Calculated properties

At the r2SCAN level, LaAl3O6 (lanthanum aluminum oxide) (C2/c, no. 15) shows a calculated Eg (direct) of 4.74 eV.

At the r2SCAN level, the (011) facet of PbAl2O4 (lead aluminum oxide) (Ama2, no. 40) shows a surface energy per unit area of 1.2 J/m².

At the the study of a defect (r²SCAN, against HSE06's band edges) level, a Na interstitial in pyrochlore La2Hf2O7 shows a defect formation energy for a midgap Fermi level, minimized over the allowed atomic chemical potentials of 0.54 eV and a formation energy of interstitial Na at mid-gap, referenced to elemental Na of 0.54 eV.

At the the study of doping limits (r²SCAN, against HSE06's band edges) level, Pr2WN4 (praseodymium tungsten nitride) (Fddd, no. 70) shows a p-type doping limit above the VBM of 0.97 eV.

At the G0W0@r²SCAN level, Ba4Hf3O10 (barium hafnium oxide) (I4/mmm, no. 139) (start: r²SCAN) shows a min. Eg^dir (G0W0, r2SCAN start) of 5.87 eV and a smallest vertical gap minus band gap by single-shot GW on r2SCAN orbitals of 0.13 eV.

At the r2SCAN level, TlZnPO4 (P21, no. 4) shows a volume of 15 Å³ per atom.

According to r²SCAN+rVV10, the Zr5Ge2Sb2(100) surface (Cmce, no. 64) has a work function of 4.6 eV.

At the r2SCAN level, PdSe (P42/mbc) shows a calculated energy band gap of 0.3 eV. In the lab, PdSe (P42/m) shows a band gap of 0.2 eV (thermal gap).